At the r2SCAN+rVV10 level, a free-standing (001) film of 4 cation layers cut from non-polar orthorhombic (Pbcn) ZrO2 (indexed on a 5.0 × 5.6 × 5.2 Å cell, bare) (remark: not checked against measurements) shows an energy of the parent bulk crystal relative to the bulk monoclinic (P21/c) phase of 142.5 meV per cation. At the one-shot HSE06 on r2SCAN+rVV10 orbitals and geometries level, a free-standing (110) film of 4 cation layers cut from tetragonal (P42/nmc) Hf0.5Zr0.5O2 (indexed on a 3.6 × 3.6 × 5.2 Å cell, Hf and Zr in alternate planes, in-plane lattice relaxed, with areas as cut, bare, held to its symmetry) (remark: not checked against measurements) shows an energy of the parent bulk crystal relative to the bulk monoclinic (P21/c) phase of 125.9 meV per cation. According to LDA on r2SCAN+rVV10 geometries, an unsupported 8-cation-layer HfO$_2$ (112) slab cleaved from the tetragonal P42/nmc phase (top and bottom surfaces each with 1 × (3 O removed, 2 N put in their place) per 36 Å² in-plane cell, indices in the 3.6 × 3.6 × 5.2 Å basis) (remark: not checked against measurements) has an energy of the parent bulk crystal relative to the bulk monoclinic (P21/c) phase of 114.6 meV per cation.